Simulation summary

Ba$_3$CaMg$_4$P$_4$H$_4$ [I4mm] by vdW-DF3-opt2 (remark: doubtful: it includes the strain energy of another functional's geometry) → mixing energy relative to BaMgPH and CaMgPH in the P4/nmm structure 8.385 meV/atom